r2SCAN+rVV10 gives the band of the antisymmetric C-H stretch of CH3 bonded to Si (6 modes per cell) at the reacting site after the step N-H* + SiMe3(NMe2) → N-SiMe3* + HNMe2 on GaN(101̄0) passivated with one NH₂ group on every outermost Ga and one H atom on every outermost N (1.0 nm² cell) (remark: the product may have lower forms) a harmonic vibrational frequency (intensity-weighted average) of 3093 cm⁻¹, an anharmonic wavenumber estimated from a Morse potential of 2966 cm⁻¹ and a vibrational wavenumber in the harmonic approximation with hydrogen exchanged for deuterium of 2287 cm⁻¹.